First-principles data

Within r²SCAN on r²SCAN+rVV10 geometries, a surface Ru atom (bonded to H, O and 9 Ru; 1.1 Å below the adsorbate-free surface's top heavy atom; one of 2 alike) beside reacted HI (split into I (on Ru) and H (on Ru)) on Ru(0001)-p(2×2)-O (θ = 1/4, hcp sites) (coverage 0.99 × 10¹⁴ cm⁻²) (remark: other products may be lower) is found to have an atoms-in-molecules (AIM) charge on Ru in the ground state of 0.27 e and a Bader charge of Ru with the core hole (hole charge included) of -0.05 e.